Simulation summary

Al/Rh-terminated RhAl(110) with an adlayer of H atoms, in-plane cell area 1.01 nm² / optB88-vdW//rev-vdW-DF2 (remark: not checked against measurements) / integral formation energy per adsorbate at 1.0 nm⁻², referred to gaseous H2 -0.43 eV / integral formation energy per adsorbate at 4.0 nm⁻², referred to gaseous H2 -0.39 eV / integral formation energy per adsorbate at 5.9 nm⁻², referred to gaseous H2 -0.38 eV / integral formation energy per adsorbate at 7.9 nm⁻², referred to gaseous H2 -0.36 eV / integral formation energy per adsorbate at 11.9 nm⁻², referred to gaseous H2 -0.26 eV / integral formation energy per adsorbate at 13.8 nm⁻², referred to gaseous H2 -0.24 eV
NH2 on HfN(100) with mixed Hf/N termination, in-plane cell area 1.03 nm² / RPBE//rev-vdW-DF2 (remark: not checked against measurements; lies above a mixture of thinner and denser layers in rev-vdW-DF2; the program warned about an electronic state) / ΔEf per adsorbate at 3.9 nm^-2 vs. NH3(g) and H2(g), mean -0.78 eV / ΔEf per adsorbate at 5.8 nm^-2 vs. NH3(g) and H2(g), mean -0.79 eV
an adlayer of atomic F on Si-terminated IrSi(011) (axes b < a < c), 1.57 nm² cell / rev-vdW-DF2 (remark: not checked against measurements; the surface itself rearranges; lies above a mixture of thinner and denser layers in rev-vdW-DF2; may be far too high, as forms that rebuild the surface were set aside) / integral formation energy per adsorbate at 10.2 nm⁻², referred to gaseous F2 -3.58 eV
NH2 adsorbed on Ru(10-15), in-plane cell area 1.35 nm² / RPBE//rev-vdW-DF2 / ΔEf per adsorbate at 13.3 nm^-2 vs. NH3(g) and H2(g), mean 0.30 eV / ΔEf per adsorbate at 14.8 nm^-2 vs. NH3(g) and H2(g), mean 0.49 eV
adlayer of iPr-amd on Ni-terminated δ-Ni2Si(100) (axes b < a < c), 1.57 nm² cell, iPr-amd: N,N'-diisopropylacetamidinate / RPBE//rev-vdW-DF2 (remark: not checked against measurements) / average formation energy ΔE_form per adsorbed species at 0.6 adsorbates/nm², with gaseous CH4, NH3 and H2 as references 8.36 eV / average formation energy ΔE_form per adsorbed species at 1.3 adsorbates/nm², with gaseous CH4, NH3 and H2 as references 8.61 eV / average formation energy ΔE_form per adsorbed species at 1.9 adsorbates/nm², with gaseous CH4, NH3 and H2 as references 9.10 eV
an adlayer of CHC on Al-terminated RuAl(100), 1.07 nm² cell / RPBE//rev-vdW-DF2 (remark: not checked against measurements; at best metastable in rev-vdW-DF2) / ΔEf per adsorbate at 11.2 nm^-2 vs. CH4(g) and H2(g), mean 4.53 eV
F adlayer on MnP-structured RhSi(011), Si-terminated, indexed in the b < a < c axis setting, in-plane cell area 1.58 nm² / rev-vdW-DF2 (remark: not checked against measurements; the surface itself rearranges; at best metastable in rev-vdW-DF2; lies above a mixture of thinner and denser layers in rev-vdW-DF2; may be far too high, as forms that rebuild the surface were set aside) / integral formation energy per adsorbate at 13.9 nm⁻², referred to gaseous F2 -3.47 eV / integral formation energy per adsorbate at 15.2 nm⁻², referred to gaseous F2 -3.39 eV
layer of adsorbed CHC on Mo/Si-terminated tetragonal MoSi2(110), in-plane cell area 1.25 nm² / RPBE//rev-vdW-DF2 (remark: not checked against measurements; the surface itself rearranges) / ΔEf per adsorbate at 5.6 nm^-2 vs. CH4(g) and H2(g), mean 3.89 eV / ΔEf per adsorbate at 6.4 nm^-2 vs. CH4(g) and H2(g), mean 4.08 eV / ΔEf per adsorbate at 8.8 nm^-2 vs. CH4(g) and H2(g), mean 4.41 eV
an adlayer of Cp on Al/Ir-terminated IrAl(110), 1.79 nm² cell / RPBE//rev-vdW-DF2 (remark: not checked against measurements; lies above a mixture of thinner and denser layers in rev-vdW-DF2) / ΔEf per adsorbate at 3.4 nm^-2 vs. CH4(g) and H2(g), mean 6.99 eV
CN adsorbed on Ni(111), in-plane cell area 0.85 nm² / optB88-vdW//rev-vdW-DF2 (remark: not checked against measurements; the surface itself rearranges) / average formation energy ΔE_form per adsorbed species at 5.9 adsorbates/nm², with gaseous CH4, NH3 and H2 as references 2.22 eV / average formation energy ΔE_form per adsorbed species at 7.1 adsorbates/nm², with gaseous CH4, NH3 and H2 as references 2.30 eV
adlayer of acac on Ir(111), 1.03 nm² cell, acac: acetylacetonate / rev-vdW-DF2 (remark: not checked against measurements; at best metastable in rev-vdW-DF2; a forced packing, past saturation) / average formation energy ΔE_form per adsorbed species at 4.8 adsorbates/nm², with gaseous CH4, H2O and H2 as references 5.44 eV
an adlayer of SiCl on Rh(211), 1.07 nm² cell / rev-vdW-DF2 (remark: the surface itself rearranges; at best metastable in rev-vdW-DF2) / average formation energy ΔE_form per adsorbed species at 10.3 adsorbates/nm², with gaseous SiH4, HCl and H2 as references -2.64 eV
Sc/Si-terminated ScSi(010) surface with a layer of adsorbed N(CH3)2 (lattice parameters c < a < b), in-plane cell area 1.16 nm² / rev-vdW-DF2 (remark: not checked against measurements; the surface itself rearranges; a forced packing, past saturation; the program warned about an electronic state) / average formation energy ΔE_form per adsorbed species at 6.9 adsorbates/nm², with gaseous CH4, NH3 and H2 as references 1.62 eV
CH3O/NbSi2(10-12) adlayer system with Si termination, in-plane cell area 1.53 nm² / RPBE//rev-vdW-DF2 (remark: not checked against measurements) / average formation energy ΔE_form per adsorbed species at 0.7 adsorbates/nm², with gaseous CH4, H2O and H2 as references 0.45 eV / average formation energy ΔE_form per adsorbed species at 2.6 adsorbates/nm², with gaseous CH4, H2O and H2 as references 0.56 eV / average formation energy ΔE_form per adsorbed species at 3.9 adsorbates/nm², with gaseous CH4, H2O and H2 as references 0.64 eV
Al/Co-terminated CoAl(110) with an adlayer of Cl atoms, in-plane cell area 0.91 nm² / optB88-vdW//rev-vdW-DF2 (remark: not checked against measurements) / integral formation energy per adsorbate at 9.9 nm⁻², referred to gaseous Cl2 -1.95 eV
Ni/Si-terminated NiSi(111) with an adlayer of C atoms, in-plane cell area 1.16 nm² / r2SCAN+rVV10//rev-vdW-DF2 (remark: not checked against measurements; lies above a mixture of thinner and denser layers in rev-vdW-DF2) / ΔEf per adsorbate at 3.5 nm^-2 vs. CH4(g) and H2(g), mean 2.16 eV